r2SCAN meta-GGA gives SrAlSnH in P3m1 (temperature: 600, doping: 20) an n-type power factor along the best axis relative to the polycrystalline average of 1.36.

r2SCAN meta-GGA predicts that As₂Te₂S in #166 (temperature: 600, doping: 20) has an n-type power factor along the best axis relative to the polycrystalline average of 1.16.